Computed values

1. K$_{5}$RbS$_{6}$ (space group Amm2): PET-OMAD-S (machine-learned potential) lowest ω$_{opt}$(Γ) (< 0 if imaginary) 70.90 cm⁻¹
2. PtZnAl (space group F$\bar{4}$3m): MACE-MPA-0 (machine-learned potential) lowest ω$_{opt}$(Γ) (< 0 if imaginary) 164.7 cm⁻¹
3. ordered Cd$_{0.5}$Zn$_{0.5}$S (space group P$\bar{4}$m2): CHGNet 0.3.0 (machine-learned potential) lowest ω$_{opt}$(Γ) (< 0 if imaginary) 55.83 cm⁻¹
4. C7Sn (space group Cm): GFN1-xTB (tight binding) (remark: doubtful: it relaxed to a cell whose proportions differ from the given one's by over 8%) lowest ω$_{opt}$(Γ) (< 0 if imaginary) 117.8 cm⁻¹